HISS+SOC predicts that V₃Nb (P4/nmm, no. 129) (remark: doubtful: it relaxed to a cell whose proportions differ from the given one's by over 8%) has a volume per atom of 14.4 Å³/atom.

SevenNet-0 (machine-learned potential) gives SnMn₂V (P4/mmm, no. 123) a Hill-averaged shear modulus G_H of 54.64 GPa, a VRH Young's modulus of 142.1 GPa, an elastic constant C11 of 227.5 GPa, an elastic constant C12 of 122.2 GPa, an elastic constant C13 of 100.8 GPa and an elastic constant C33 of 103.2 GPa.